Computed values

We ran r2SCAN meta-GGA on Mo$_{5}$N$_{8}$ (space group P2/m, monoclinic) and found that its largest atomic moment is 0.57 μB, its magnetisation is 0.00 T, its size of the spin polarisation at Fermi level is 0.00 % and its lead of parallel spins over the best other order is -124 meV per magnetic atom. When Ba$_{8}$MnFe$_{3}$S$_{16}$ (space group Pm, monoclinic) is calculated with r2SCAN+rVV10 (remark: the magnetic order is undecided), the largest atomic moment is 3.28 μB, the magnetisation is 0.10 T, the size of the spin polarisation at Fermi level is 60 % and the lead of parallel spins over the best other order is -14 meV per magnetic atom. We ran r2SCAN meta-GGA on NiSn(BO$_{3}$)$_{2}$ (space group R$\bar{3}$, rhombohedral) (remark: the magnetic order is undecided) and found that its largest atomic moment is 1.70 μB, its magnetisation is 0.00 T and its lead of parallel spins over the best other order is 0.0 meV per magnetic atom. When Cu2Sc2O5 (space group Pna21) is calculated with r2SCAN meta-GGA, the largest atomic moment is 0.64 μB, the magnetisation is 0.00 T and the lead of parallel spins over the best other order is -2 meV per magnetic atom. We ran r2SCAN+rVV10 on Ru2SnTe (space group Pmn21) (remark: the magnetic order is undecided) and found that its largest atomic moment is 0.38 μB, its magnetisation is 0.00 T, its size of the spin polarisation at Fermi level is 0.00 % and its lead of parallel spins over the best other order is -1 meV per magnetic atom. We ran r2SCAN meta-GGA on Ca7Ag24CuF48 (space group Cmm2) (remark: the magnetic order is undecided) and found that its largest atomic moment is 0.71 μB and its magnetisation is 0.06 T. When Hg$_{3}$Cd$_{8}$RuTe$_{8}$Se$_{4}$ (space group Cm, monoclinic) is calculated with r2SCAN+rVV10 (remark: the magnetic order is undecided), the largest atomic moment is 2.45 μB and the magnetisation is 0.06 T. When CeScSb$_{2}$ (space group Fd$\bar{3}$m, cubic) is calculated with r2SCAN meta-GGA (remark: the magnetic order is undecided), the largest atomic moment is 1.01 μB, the magnetisation is 0.00 T, the size of the spin polarisation at Fermi level is 0.00 % and the lead of parallel spins over the best other order is -35 meV per magnetic atom. We ran r2SCAN+rVV10 on Mn$_{2}$Ta$_{5}$S$_{10}$ (space group C222$_{1}$, orthorhombic) and found that its largest atomic moment is 4.11 μB, its magnetisation is 0.00 T, its size of the spin polarisation at Fermi level is 0.00 % and its lead of parallel spins over the best other order is -6 meV per magnetic atom. We ran r2SCAN meta-GGA on La$_{2}$Sc$_{3}$RuSn$_{2}$ (space group P4/mmm, tetragonal) (remark: the magnetic order is undecided) and found that its largest atomic moment is 0.24 μB, its magnetisation is 0.08 T, its size of the spin polarisation at Fermi level is 51 % and its lead of parallel spins over the best other order is 4 meV per magnetic atom. We ran r2SCAN meta-GGA on Y2Ni7Pt48Zn7 (space group Fm-3m) (remark: the magnetic order is undecided) and found that its largest atomic moment is 1.22 μB, its magnetisation is 0.16 T and its size of the spin polarisation at Fermi level is 1 %. When TlBiMn$_{2}$O$_{6}$ (space group R3, rhombohedral) is calculated with r2SCAN+rVV10, the largest atomic moment is 2.38 μB, the magnetisation is 0.00 T and the lead of parallel spins over the best other order is -19 meV per magnetic atom. When V$_{5}$Mo$_{2}$O$_{19}$ (space group Pm, monoclinic) is calculated with r2SCAN+U (remark: the magnetic order is undecided), the largest atomic moment is 0.48 μB, the magnetisation is 0.03 T and the lead of parallel spins over the best other order is 0.0 meV per magnetic atom. When Sc$_{2}$Mg$_{2}$Zr$_{4}$Nb$_{2}$Al$_{9}$ (space group P$\bar{6}$m2, hexagonal) is calculated with r2SCAN meta-GGA (remark: the magnetic order is undecided), the largest atomic moment is 0.08 μB, the magnetisation is 0.02 T, the size of the spin polarisation at Fermi level is 8 % and the lead of parallel spins over the best other order is 1 meV per magnetic atom. We ran r2SCAN meta-GGA on η-W$_{3}$Co$_{3}$C and found that its largest atomic moment is 1.74 μB, its magnetisation is 0.69 T, its size of the spin polarisation at Fermi level is 16 % and its lead of parallel spins over the best other order is 93 meV per magnetic atom. When Bi$_{2}$NiO$_{6}$ (space group P4$_{2}$/mnm, tetragonal) is calculated with r2SCAN+U, the largest atomic moment is 1.69 μB, the magnetisation is 0.00 T and the lead of parallel spins over the best other order is -12 meV per magnetic atom.